According to r2SCAN+rVV10 shifted to the HSE06 gap, SrLaPS (R3m) has a calculated absorption threshold measured from the band-gap energy of 0.25 eV, a photon energy at which the direct absorption coefficient reaches 10 μm⁻¹ of 2.08 eV, an α_dir(589 nm) of 11 per μm and an ideal solar cell efficiency for a 0.5 μm thick absorber with direct absorption only of 22.8 %.

At the r2SCAN shifted to the HSE06 gap level, Ir2S3 (Pbcn) shows a calculated absorption threshold measured from the band-gap energy of 0.29 eV, a photon energy at which the direct absorption coefficient reaches 10 μm⁻¹ of 2.38 eV, an α_dir(589 nm) of 2.0 per μm and an ideal solar cell efficiency for a 0.5 μm thick absorber with direct absorption only of 19.0 %.